DFT-HSE06 predicts that Cd2Pb5LiTe8 (P1) (dopants far apart) (remark: doubtful: it includes the strain energy of another functional's geometry) has an E_int of the pair (< 0 for attraction) of 0.144 eV. DFT-r2SCAN predicts that Ga4Al4ON7 (R3m) (middle pair) (remark: doubtful) has an E_int of the pair (< 0 for attraction) of 0.331 eV. CHGNet 0.3.0 (machine-learned potential) predicts that Ta2Al2Mg4SeN7 (P1) (dopants far apart) (remark: doubtful) has an E_int of the pair (< 0 for attraction) of -0.054 eV. DFT-PBEsol gives Ga4Pd7CoSc2Mg2 (Imma) (dopants far apart) (remark: doubtful) an E_int of the pair (< 0 for attraction) of 0.114 eV. DFT (LDA) predicts that Ga7NiSb8 (Fmm2) (close pair) (remark: doubtful: it includes the strain energy of another functional's geometry) has an E_int of the pair (< 0 for attraction) of -0.266 eV. TM gives AlGa5MgN2P5 (P1) (intermediate pair configuration) (remark: doubtful: it includes the strain energy of another functional's geometry) an E_int of the pair (< 0 for attraction) of -0.859 eV. DFT-r2SCAN gives Hf15Te10Br2 (Cm) (intermediate pair configuration) (remark: doubtful) an E_int of the pair (< 0 for attraction) of -0.021 eV. DFT-PBEsol predicts that Hf4PtAu7Al4 (Imm2) (close pair) (remark: doubtful) has an E_int of the pair (< 0 for attraction) of 0.144 eV. DFT-PBEsol gives Sn2Rb4Te9I (Cm) (pair in the close arrangement) (remark: doubtful) an E_int of the pair (< 0 for attraction) of 0.204 eV. r²SCAN+SOC predicts that WSi7GeC7 (Cm) (pair in the close arrangement) (remark: doubtful: it includes the strain energy of another functional's geometry) has an E_int of the pair (< 0 for attraction) of -1.274 eV. DFT-PBEsol gives Ga19Al2Ir6Sc3 (P1) (dopants far apart) (remark: doubtful: the cells may differ in a second way, such as a distortion that only some of them made, so their differences needn't come from the stated change) an E_int of the pair (< 0 for attraction) of -0.295 eV. MS-PBEl gives Ge7SbSi16 (P-3m1) (dopants far apart) (remark: doubtful: it includes the strain energy of another functional's geometry) an E_int of the pair (< 0 for attraction) of 0.055 eV.